Calculated properties

Ge(111), with one H on each top Ge atom, reaction Ge-H* + AlMe3 → Ge-AlMe2* + CH4 (ligand exchange on a hydrogen-ended surface), 1.25 nm² cell / transition-state theory on rev-vdW-DF2//r²SCAN+rVV10 (remark: not checked against measurements) / log10 k (s⁻¹) for barrier crossing from the adsorbed state, 300 °C: 4.8 / log10 k (s⁻¹) for barrier crossing from the adsorbed state, 400 °C: 5.9
hydroxylated α-cristobalite SiO2(101) with 4.9 single silanols per nm², reaction O-Fe(C5H5)* + H2O → O-Fe(OH)* + CpH (co-reactant's ligand exchange; following O-H* + FeCp2 → O-Fe(C5H5)* + CpH; the grafted Fe is bonded to one O and one OH of the surface), surface supercell of 1.63 nm² / transition-state theory on ωB97M-V//r²SCAN+rVV10 (remark: r2SCAN+rVV10 missed its lab check on barriers; the products lie above the transition state) / log k (base 10, s⁻¹) relative to an intermediate as the starting state, T = 300 °C: 6.1 / log k (base 10, s⁻¹) relative to an intermediate as the starting state, T = 400 °C: 7.0
Si(110):H (1 H per top Si), etch step (*Si)(*SiH)2SiF + HF(g) + NH3(g) → (*SiH)2SiF2 + *SiH + NH3(g) (HF breaking the Si-Si back bond, with NH3 as the proton's relay), in-plane cell area of 1.25 nm² / transition-state theory on HSE06-D3(BJ)//r²SCAN+rVV10 with a CCSD(T) cluster correction (remark: r2SCAN+rVV10 missed its lab check on barriers; the saddle may be that of another motion; this method's largest rise lies between other states) / log₁₀ of the surface reaction rate constant k (s⁻¹) from the adsorbed state at 25 °C: -9.8 / log₁₀ of the surface reaction rate constant k (s⁻¹) from the adsorbed state at 250 °C: -1.0 / log₁₀ of the surface reaction rate constant k (s⁻¹) from the adsorbed state at 600 °C: 3.6
otherwise bare GaAs(111)A-(2 × 2) surface, reaction Cl* + H* → HCl(g) (recombinative desorption) at two bonded surface atoms (Ga-Cl and As-H), surface supercell of 1.66 nm² / transition-state theory on r²SCAN+rVV10 (remark: this method missed its lab check on barriers) / lg(k/s⁻¹) at 400 °C: 5.2 / lg(k/s⁻¹) at 550 °C: 6.6 / lg(k/s⁻¹) at 700 °C: 7.6